formula & system & method & remark & result \\
\hline
InP (F-43m) with Si replacing 3.12% of the P atoms (6.1×10²⁰ cm⁻³) & neutral dopants in a periodic supercell, lattice constants fixed at the undoped r2SCAN+rVV10 values, without SOC & LAK on r2SCAN geometries & the same calculation in HSE06 missed its lab check & computed change in the band gap (undoped host with as many holes in jellium) 0.009 eV; rise of the absorption edge (undoped host with as many holes in jellium) 0.324 eV; optical effective mass (undoped host with as many holes in jellium) 0.554 m_e; unscreened plasma energy (undoped host with as many holes in jellium) 1.24 eV \\
4H-SiC (P63mc) doped with gallium to 1.0×10²¹ cm⁻³ (2.08% of the silicon sites) & ordered array of neutral impurities on hexagonal (h) sites, 4 nearest-neighbor C, pure host's r2SCAN lattice, local symmetry 3m, spin-orbit coupling neglected & TASK on r2SCAN geometries & the same calculation in HSE06 missed its lab check; another form is close in energy, and other methods may prefer it & computed change in the band gap (undoped host with as many holes in jellium) 0.027 eV; optical effective mass (undoped host with as many holes in jellium) 1.02 m_e; unscreened plasma energy (undoped host with as many holes in jellium) 1.16 eV \\
SnO2 (P42/mnm) with F on 1.56% of the O sites (8.6×10²⁰ cm⁻³) & periodic array of neutral dopants, at the undoped r2SCAN lattice, no spin-orbit coupling & HSE06 on r2SCAN geometries & this method missed its lab check & computed change in the band gap (undoped host with as many electrons in jellium) -0.086 eV; rise of the absorption edge (undoped host with as many electrons in jellium) 1.238 eV; optical effective mass (undoped host with as many electrons in jellium) 0.354 m_e; unscreened plasma energy (undoped host with as many electrons in jellium) 1.83 eV \\
3C-SiC:Sb (F-43m, [Sb] = 3.0×10²¹ cm⁻³, 6.25% of C sites) & without spin-orbit coupling, periodic arrangement of neutral dopant atoms, undoped bulk r2SCAN cell dimensions & TASK on r2SCAN geometries & the same calculation in HSE06 missed its lab check & computed change in the band gap (undoped host with as many electrons in jellium) -0.087 eV; optical effective mass (undoped host with as many electrons in jellium) 0.382 m_e; unscreened plasma energy (undoped host with as many electrons in jellium) 3.30 eV \\
Ge-substituted β-Ga$_2$O$_3$ (C2/m, Ge on Ga sites, Ge/(Ge+Ga) = 4.17 at.%, 1.6×10²¹ cm⁻³) & periodic neutral impurity centers of C$_{1h}$ symmetry, 4 O in the first coordination shell, pristine r2SCAN lattice vectors, non-SOC calculation & TASK on r2SCAN geometries & the same calculation in HSE06 missed its lab check; another form is close in energy, and other methods may prefer it & computed change in the band gap (undoped host with as many electrons in jellium) -0.056 eV; rise of the absorption edge (undoped host with as many electrons in jellium) 1.247 eV; optical effective mass (undoped host with as many electrons in jellium) 0.490 m_e; unscreened plasma energy (undoped host with as many electrons in jellium) 2.11 eV \\
tetragonal SnO$_2$ (P42/mnm) doped with 5.7×10²⁰ cm⁻³ Sb (2.08% of the Sn sites) & without spin-orbit coupling, periodic arrangement of neutral dopant atoms, undoped bulk r2SCAN cell dimensions & LAK on r2SCAN geometries & the same calculation in HSE06 missed its lab check & computed change in the band gap (undoped host with as many electrons in jellium) -0.001 eV; rise of the absorption edge (undoped host with as many electrons in jellium) 0.991 eV; optical effective mass (undoped host with as many electrons in jellium) 0.350 m_e; unscreened plasma energy (undoped host with as many electrons in jellium) 1.50 eV \\
c-Si (Fd-3m) containing 1.5×10²¹ As atoms per cm³ on lattice sites (3.12 at.%) & without spin-orbit coupling, periodic arrangement of neutral dopant atoms, undoped bulk r2SCAN cell dimensions & r²SCAN & the same calculation in HSE06 missed its lab check & computed change in the band gap (undoped host with as many electrons in jellium) -0.016 eV; optical effective mass (undoped host with as many electrons in jellium) 0.368 m_e; unscreened plasma energy (undoped host with as many electrons in jellium) 2.41 eV \\
InGaZnO4 (R3m) with Zr on 4% of the Ga sites (4.9×10²⁰ cm⁻³) & crystal with Ga and Zn in separate layers, periodic array of neutral dopants, at the undoped r2SCAN lattice, no spin-orbit coupling & r²SCAN & the same calculation in HSE06 missed its lab check & computed change in the band gap (undoped host with as many electrons in jellium) -0.001 eV; rise of the absorption edge (undoped host with as many electrons in jellium) 0.795 eV; optical effective mass (undoped host with as many electrons in jellium) 0.354 m_e; unscreened plasma energy (undoped host with as many electrons in jellium) 1.38 eV \\
P-4m2 phase of Si$_3$Ge with aluminum substituted for 6.25% of its germanium atoms (7.5×10²⁰ dopants per cm³) & long-range-ordered alloy, regularly spaced neutral dopants, constrained to the pristine r2SCAN cell, no SO coupling & HSE06 on r2SCAN geometries & this method missed its lab check & computed change in the band gap (undoped host with as many holes in jellium) -0.022 eV; optical effective mass (undoped host with as many holes in jellium) 0.343 m_e; unscreened plasma energy (undoped host with as many holes in jellium) 1.74 eV \\
heavily antimony-doped ZnO (P63mc, 2.78% of the zinc replaced, 1.2×10²¹ dopant atoms/cm³) & periodic dopant array, charge state q = 0, cell fixed to the undoped r2SCAN lattice, local symmetry 3m, no SOC & HSE06 on r2SCAN geometries & this method missed its lab check; another form is close in energy, and other methods may prefer it & computed change in the band gap (undoped host with as many electrons in jellium) -0.136 eV; rise of the absorption edge (undoped host with as many electrons in jellium) 1.223 eV; optical effective mass (undoped host with as many electrons in jellium) 0.437 m_e; unscreened plasma energy (undoped host with as many electrons in jellium) 1.93 eV \\
InAs (F-43m) with Ge replacing 1.56% of the In atoms (2.8×10²⁰ cm⁻³) & neutral dopants in a periodic supercell, lattice constants fixed at the undoped r2SCAN+rVV10 values, without SOC & TASK on r2SCAN geometries & the same calculation in HSE06 missed its lab check & computed change in the band gap (undoped host with as many electrons in jellium) -0.011 eV \\
4H-SiC (P63mc) at a substitutional Al doping level of 7.6×10²⁰/cm³ (1.56% of Si lattice sites) & ordered array of neutral impurities on hexagonal (h) sites, 4 nearest-neighbor C, pure host's r2SCAN lattice, local symmetry 3m, spin-orbit coupling neglected & TASK on r2SCAN geometries & the same calculation in HSE06 missed its lab check; another form is close in energy, and other methods may prefer it & computed change in the band gap (undoped host with as many holes in jellium) 0.020 eV; optical effective mass (undoped host with as many holes in jellium) 1.05 m_e; unscreened plasma energy (undoped host with as many holes in jellium) 0.998 eV \\
GaN (P63mc) with Te on 2.78% of the N sites (1.2×10²¹ cm⁻³) & periodic array of neutral dopants, at the undoped r2SCAN lattice, no spin-orbit coupling & HSE06 on r2SCAN geometries & this method missed its lab check & computed change in the band gap (undoped host with as many electrons in jellium) -0.132 eV; rise of the absorption edge (undoped host with as many electrons in jellium) 1.437 eV; optical effective mass (undoped host with as many electrons in jellium) 0.436 m_e; unscreened plasma energy (undoped host with as many electrons in jellium) 1.96 eV \\
P42/mnm phase of SnO$_2$ containing 1.1×10²¹ chlorine atoms per cm³ in place of 2.08% of its oxygen atoms & neutral dopant superlattice, r2SCAN cell parameters of the undoped host, mm2 (C$_{2v}$) symmetry at the dopant, SOC excluded & LAK on r2SCAN geometries & the same calculation in HSE06 missed its lab check; another form is close in energy, and other methods may prefer it & computed change in the band gap (undoped host with as many electrons in jellium) -0.002 eV; rise of the absorption edge (undoped host with as many electrons in jellium) 1.446 eV; optical effective mass (undoped host with as many electrons in jellium) 0.407 m_e; unscreened plasma energy (undoped host with as many electrons in jellium) 1.97 eV \\
3C-SiC:Bi (F-43m, 1.56% of C sites, [Bi] = 7.6×10²⁰ cm⁻³) & without spin-orbit coupling, periodic arrangement of neutral dopant atoms, undoped bulk r2SCAN cell dimensions & LAK on r2SCAN geometries & the same calculation in HSE06 missed its lab check & computed change in the band gap (undoped host with as many electrons in jellium) -0.025 eV; optical effective mass (undoped host with as many electrons in jellium) 0.350 m_e; unscreened plasma energy (undoped host with as many electrons in jellium) 1.72 eV \\
tetragonal SnO$_2$ (P42/mnm) doped with 8.6×10²⁰ cm⁻³ W (3.12% of the Sn sites) & without spin-orbit coupling, periodic arrangement of neutral dopant atoms, undoped bulk r2SCAN cell dimensions & r²SCAN & the same calculation in HSE06 missed its lab check & computed change in the band gap (undoped host with as many electrons in jellium) -0.005 eV; rise of the absorption edge (undoped host with as many electrons in jellium) 1.276 eV; optical effective mass (undoped host with as many electrons in jellium) 0.376 m_e; unscreened plasma energy (undoped host with as many electrons in jellium) 1.78 eV \\
bulk Si (Fd-3m) containing As_Si defects at a site fraction of 0.781% (3.9×10²⁰ cm⁻³) & without spin-orbit coupling, periodic arrangement of neutral dopant atoms, undoped bulk r2SCAN cell dimensions & LAK on r2SCAN geometries & the same calculation in HSE06 missed its lab check & computed change in the band gap (undoped host with as many electrons in jellium) -0.002 eV; optical effective mass (undoped host with as many electrons in jellium) 0.341 m_e; unscreened plasma energy (undoped host with as many electrons in jellium) 1.25 eV \\
Si$_3$Ge:As (P-4m2, 12.5% of Ge sites, [As] = 1.5×10²¹ cm⁻³) & long-range-ordered alloy, regularly spaced neutral dopants, constrained to the pristine r2SCAN cell, no SO coupling & TASK on r2SCAN geometries & the same calculation in HSE06 missed its lab check & computed change in the band gap (undoped host with as many electrons in jellium) -0.044 eV \\
InP (F-43m) at 6.25% S occupancy of the P site (1.2×10²¹ S atoms per cm³) & neutral dopants in a periodic supercell, lattice constants fixed at the undoped r2SCAN+rVV10 values, without SOC & TASK on r2SCAN geometries & the same calculation in HSE06 missed its lab check & computed change in the band gap (undoped host with as many electrons in jellium) -0.042 eV \\
2H-WSe2 (P63/mmc) with Ta on 12.5% of the W sites (2.0×10²¹ cm⁻³) & bulk layered crystal, periodic array of neutral dopants, at the undoped r2SCAN+rVV10 lattice, no spin-orbit coupling & TASK on r2SCAN+rVV10 geometries & the same calculation in HSE06 missed its lab check & computed change in the band gap (undoped host with as many holes in jellium) 0.008 eV \\
c-Ge (Fd-3m) containing 1.4×10²¹ Ga atoms per cm³ on lattice sites (3.12 at.%) & periodic neutral impurities, r2SCAN lattice of the undoped host, spin-orbit coupling neglected, conduction band minimum taken at the L point & LAK on r2SCAN geometries & the same calculation in HSE06 missed its lab check & computed change in the band gap (undoped host with as many holes in jellium) 0.007 eV; rise of the absorption edge (undoped host with as many holes in jellium) 0.881 eV; optical effective mass (undoped host with as many holes in jellium) 0.329 m_e; unscreened plasma energy (undoped host with as many holes in jellium) 2.39 eV \\
4H-SiC (P63mc) doped with boron to 1.3×10²¹ cm⁻³ (2.78% of the silicon sites) & ordered array of neutral impurities on hexagonal (h) sites, 4 nearest-neighbor C, pure host's r2SCAN lattice, local symmetry 3m, spin-orbit coupling neglected & LAK on r2SCAN geometries & the same calculation in HSE06 missed its lab check; another form is close in energy, and other methods may prefer it & computed change in the band gap (undoped host with as many holes in jellium) 0.035 eV; optical effective mass (undoped host with as many holes in jellium) 1.06 m_e; unscreened plasma energy (undoped host with as many holes in jellium) 1.32 eV \\
2H-MoS$_2$ (P63/mmc) with 12.5% of the Mo atoms replaced by Ta (2.3×10²¹ cm⁻³) & layered bulk, neutral dopants in a periodic supercell, undoped r2SCAN+rVV10 lattice parameters, without SOC & HSE06 on r2SCAN+rVV10 geometries & this method missed its lab check & computed change in the band gap (undoped host with as many holes in jellium) -0.072 eV; optical effective mass (undoped host with as many holes in jellium) 0.862 m_e; unscreened plasma energy (undoped host with as many holes in jellium) 1.92 eV \\
P-4m2 phase of Si$_3$Ge with arsenic substituted for 2.08% of its silicon atoms (7.5×10²⁰ dopants per cm³) & ordered alloy, periodic array of neutral dopants, site beside 2 Si and 2 Ge, at the undoped r2SCAN lattice, site symmetry mm2, no spin-orbit coupling & TASK on r2SCAN geometries & the same calculation in HSE06 missed its lab check; another form is close in energy, and other methods may prefer it & computed change in the band gap (undoped host with as many electrons in jellium) -0.025 eV \\